Computed values

gas-phase dissociative electron attachment e⁻ + MoCl2(NMe2) → MoCl2 + NMe2⁻
functional: ωB97M-V//ωB97X-D3(BJ)
remark: not checked against measurements
0 K thermochemical threshold energy: 2.85 eV

the gas-phase ion-pair formation e⁻ + BMeBr → BBr⁻ + CH3⁺ + e⁻
functional: ωB97M-V//ωB97X-D3(BJ)
remark: not checked against measurements
0 K thermochemical threshold energy: 12.40 eV

gas-phase dissociative ionization e⁻ + EtNH2 → NHEt⁺ (rearranged) + H + 2 e⁻, parent molecule: ethylamine
functional: r2SCAN-D4//ωB97X-D3(BJ)
0 K thermochemical threshold energy: 9.43 eV

polar dissociation of an isolated GeOI molecule to GeO⁺ and I⁻ by electron impact
functional: ωB97M-V//ωB97X-D3(BJ)
remark: not checked against measurements
0 K thermochemical threshold energy: 7.98 eV

the gas-phase dissociative electron attachment e⁻ + BH2 → BH + H⁻
functional: PBE0-D3(BJ)//ωB97X-D3(BJ)
remark: not checked against measurements
0 K thermochemical threshold energy: 3.14 eV

ionizing electron–SiH₃(NCO) collision producing SiH₃ + NCO⁺ + 2e in the gas phase
functional: r2SCAN-D4//ωB97X-D3(BJ)
remark: not checked against measurements
0 K thermochemical threshold energy: 16.47 eV

gas-phase dissociative ionization e⁻ + InCl2(NEtMe) → InCl2⁺ + NEtMe + 2 e⁻
functional: PBE0-D3(BJ)//ωB97X-D3(BJ)
remark: not checked against measurements
0 K thermochemical threshold energy: 10.34 eV

gas-phase dissociative electron attachment e⁻ + GeMe3(dmae) → GeMe2(dmae) + CH3⁻, dmae: 2-dimethylaminoethoxo
functional: B2GP-PLYP-D3(BJ)//ωB97X-D3(BJ)
remark: not checked against measurements
0 K thermochemical threshold energy: 3.32 eV

dissociative electron capture by gaseous SeOF₄ to give SeOF₃⁻ and atomic fluorine
functional: B2GP-PLYP-D3(BJ)//ωB97X-D3(BJ)
remark: not checked against measurements
0 K thermochemical threshold energy: -2.18 eV

dissociative electron ionisation of an isolated CH₂FCH₂F molecule giving neutral CH₂FCH₂, F⁺ and 2 outgoing electrons, parent molecule: 1,2-difluoroethane
functional: PBE0-D3(BJ)//ωB97X-D3(BJ)
0 K thermochemical threshold energy: 22.08 eV

gas-phase dissociative ionization e⁻ + Ti(NHMe)4 → Ti(NHMe)3 + NHMe⁺ (rearranged) + 2 e⁻
functional: B2GP-PLYP-D3(BJ)//ωB97X-D3(BJ)
remark: not checked against measurements
0 K thermochemical threshold energy: 9.61 eV

dissociative electron capture by gaseous InF₂(OH) to give InF(OH)⁻ and atomic fluorine
functional: B2GP-PLYP-D3(BJ)//ωB97X-D3(BJ)
remark: not checked against measurements
0 K thermochemical threshold energy: 1.58 eV